interstitial hydrogen in amorphous indium gallium oxide (In:Ga = 3:1) by r²SCAN (remark: a learned potential made the glass; not checked against measurements; the RPA puts such levels lower in energy; some of its traps are shallow in r2SCAN, and may ionise in a larger cell) => site-to-site standard deviation of the +1/-1 thermodynamic transition level 0.23 eV, standard deviation of the (+1/-1) charge transition level over sites, after any downhill hop in each charge state 0.18 eV, standard deviation over sites of the (+1/-1) transition level (only hydride configurations counted for charge -1) 0.19 eV
O vacancy holding one H in amorphous Ga-Zn oxide (Ga:Zn = 1:5) by r²SCAN (remark: a learned potential made the glass; not checked against measurements; the RPA puts such levels lower in energy; some of its traps are shallow in r2SCAN, and may ionise in a larger cell) => site-to-site standard deviation of the +1/-1 thermodynamic transition level 0.22 eV, standard deviation of the (+1/-1) charge transition level over sites, after any downhill hop in each charge state 0.22 eV
O-vacancy defect in a-In-Ga-Zn-O of metal composition In:Ga:Zn = 1:3:2 (atomic) by r²SCAN (remark: a learned potential made the glass; not checked against measurements; the RPA puts such levels lower in energy) => site-to-site standard deviation of the +2/0 thermodynamic transition level 0.34 eV, standard deviation of the (+2/0) charge transition level over sites, after any downhill hop in each charge state 0.36 eV, σ of ε(+2/0) over sites, both charges on the same site 0.35 eV
O interstitial in low-density amorphous InGaZnO4 (5.24 g/cm³) by DD-PBE0 (remark: a learned potential made the glass; not checked against measurements, and a related check on crystals missed) => site-to-site standard deviation of the 0/-2 thermodynamic transition level 0.19 eV, site-to-site standard deviation of the charge transition level ε(0/-2) relative to the VBM 0.21 eV
single Cl-for-O substitution in an amorphous oxide with cation composition In:Ga:Zn = 1:2:1 by DD-PBE0 (remark: a learned potential made the glass; not checked against measurements; some of its traps are shallow in r2SCAN, and may ionise in a larger cell) => site-to-site standard deviation of the +1/-1 thermodynamic transition level 0.36 eV
F on O's site in amorphous In-Ga oxide (In:Ga = 1:2) by HSE (remark: a learned potential made the glass; not checked against measurements; some sites trap no further electrons; some of its traps are shallow in r2SCAN, and may ionise in a larger cell) => site-to-site standard deviation of the +1/-1 thermodynamic transition level 0.32 eV
O vacancy with two H inside, in amorphous InGaZnO (cation ratio In:Ga:Zn = 1:1:2) by HSE (remark: a learned potential made the glass; not checked against measurements; the RPA puts such levels lower in energy) => site-to-site standard deviation of the +2/0 thermodynamic transition level 0.22 eV, standard deviation of the (+2/0) charge transition level over sites, after any downhill hop in each charge state 0.26 eV
H_O (one H on an O site) in amorphous In-Ga-Zn oxide with In:Ga:Zn = 2:1:2 by HISS (remark: a learned potential made the glass; not checked against measurements; leaves out sites that trap nothing; some of its traps are shallow in r2SCAN, and may ionise in a larger cell) => site-to-site standard deviation of the +1/-1 thermodynamic transition level 0.20 eV, standard deviation of the (+1/-1) charge transition level over sites, after any downhill hop in each charge state 0.25 eV
interstitial hydrogen in amorphous indium zinc oxide (In:Zn = 1:5) by r²SCAN (remark: a learned potential made the glass; not checked against measurements; the RPA puts such levels lower in energy; some of its traps are shallow in r2SCAN, and may ionise in a larger cell) => site-to-site standard deviation of the +1/-1 thermodynamic transition level 0.21 eV, standard deviation of the (+1/-1) charge transition level over sites, after any downhill hop in each charge state 0.25 eV
O interstitial in amorphous In-Ga-Zn-O (In:Ga:Zn = 1:3:6) by r²SCAN (remark: a learned potential made the glass; not checked against measurements, and a related check on crystals missed) => site-to-site standard deviation of the 0/-2 thermodynamic transition level 0.13 eV, site-to-site standard deviation of the charge transition level ε(0/-2) relative to the VBM 0.22 eV
N on O's site in amorphous In2O3 by HISS (remark: a learned potential made the glass; not checked against measurements, and a related check on crystals missed) => site-to-site standard deviation of the +1/-1 thermodynamic transition level 0.24 eV, site-to-site standard deviation of the charge transition level ε(+1/-1) relative to the VBM 0.26 eV
V_O-2H complex in a-Ga2O3 by HISS (remark: a learned potential made the glass; not checked against measurements) => site-to-site standard deviation of the +2/0 thermodynamic transition level 0.11 eV, standard deviation of the (+2/0) charge transition level over sites, after any downhill hop in each charge state 0.13 eV
interstitial H in amorphous In-Ga-Zn oxide (In:Ga:Zn = 3:2:1) by HSE06 (relaxed in HSE06) (remark: a learned potential made the glass; not checked against measurements; the RPA puts such levels lower in energy; some of its traps are shallow in r2SCAN, and may ionise in a larger cell) => site-to-site standard deviation of the +1/-1 thermodynamic transition level 0.22 eV, standard deviation of the (+1/-1) charge transition level over sites, after any downhill hop in each charge state 0.20 eV
H_O (one H on an O site) in amorphous In-Ga-Zn oxide with In:Ga:Zn = 4:1:1 by HISS (remark: a learned potential made the glass; not checked against measurements; leaves out sites that trap nothing; some of its traps are shallow in r2SCAN, and may ionise in a larger cell) => site-to-site standard deviation of the +1/-1 thermodynamic transition level 0.34 eV, standard deviation of the (+1/-1) charge transition level over sites, after any downhill hop in each charge state 0.35 eV
N on O's site in amorphous In-Zn oxide (In:Zn = 1:2) by HISS (remark: a learned potential made the glass; not checked against measurements, and a related check on crystals missed; a single hole may be bound too weakly) => site-to-site standard deviation of the +1/0 thermodynamic transition level 0.42 eV, site-to-site standard deviation of the 0/-1 thermodynamic transition level 0.38 eV, site-to-site standard deviation of the charge transition level ε(+1/0) relative to the VBM 0.43 eV, site-to-site standard deviation of the charge transition level ε(0/-1) relative to the VBM 0.42 eV
missing oxygen atom in amorphous In-Zn oxide with an In-to-Zn atomic ratio of 1:1 by r²SCAN (remark: a learned potential made the glass; not checked against measurements; the RPA puts such levels lower in energy; leaves out sites that trap nothing; some of its traps are shallow in r2SCAN, and may ionise in a larger cell) => site-to-site standard deviation of the +2/0 thermodynamic transition level 0.33 eV, standard deviation of the (+2/0) charge transition level over sites, after any downhill hop in each charge state 0.28 eV, σ of ε(+2/0) over sites, both charges on the same site 0.26 eV